Computed values

In4GaNAs4 (I4mm) by SevenNet-l3i5 (machine-learned potential) (remark: without LO-TO splitting) => highest optical phonon frequency at Γ 515 1/cm
PbRuBa2O6 (P4/mmm, No. 123), +3.6% uniaxial strain parallel to [100] by GGA-PBE (remark: doubtful) => average DOS within approximately ±0.2 eV of the Fermi level 0.160 states/eV per atom, spin polarisation near the Fermi level -19.98 %
ordered TiSe0.5S0.5 (Imm2, No. 44), ε_biax = -0.75% in the (100) plane by GGA-PBE => distance from Ti to its farthest first-shell neighbor 2.553 Å, strain perpendicular to the (100) plane 0.600 %
NbVSe4 (Cmmm, No. 65), ε_biax = +1% in the (001) plane by GGA-PBEsol => distance from V to its farthest first-shell neighbor 2.508 Å, strain perpendicular to the (001) plane -0.742 %
CdGaInO4 (R3m, No. 160) by r²SCAN => average volume per atom 12.7 Å³/atom
ZnSc2O4 (Fd-3m) by LDA => C44 93.77 GPa, ν_H 0.303, speed of sound (longitudinal, polycrystalline) 7.888 km/s, speed of sound (shear waves, polycrystal) 4.190 km/s, Debye temperature derived from elastic moduli 618.6 K
ZrTi2PbS6 (P4/mmm, No. 123) by GGA-PBE => average volume per atom 20.5 Å³/atom
TaSbMo2O11 (R3m, No. 160) by r2SCAN+rVV10 (remark: doubtful: it includes the strain energy of another functional's geometry) => E_f -2.22 eV atom⁻¹
Li4AgF5 (C2/m), -1.5% biaxial strain in the (001) plane by GGA-PBE => electron band mass 1.05 m_0
CrCoGe2 (P2_1, No. 4) by GGA-PBEsol => magnetization M 0.21 μB/atom
CoMn (P4/mmm, No. 123) by LDA (VWN) => magnetization M 0.23 μB/atom
AgAuSn2 (P-3m1) by PET-OMat-S (machine-learned potential) (remark: without LO-TO splitting) => highest optical phonon frequency at Γ 170 1/cm
periclase (MgO), ε_biax = +1.2% in the (001) plane by SCAN => computed E_g 5.50 eV; vs observed: unstrained MgO (Fm-3m): band gap 7.8 eV (direct)
CuIr (P-6m2, No. 187), using the NiCu cell parameters by GGA-PBE => mean nearest-neighbor separation 2.509 Å, average of the 12 shortest interatomic distances from the Ir site 2.523 Å
HfSiO4 (Cmmm, No. 65) by HSE06@PBE => computed E_g 3.74 eV; vs observed: HfSiO4 (amorphous): band gap 6.0 eV
LiScBr4 (Cmmm) by LDA (remark: doubtful) => electron band mass 1.32 m_0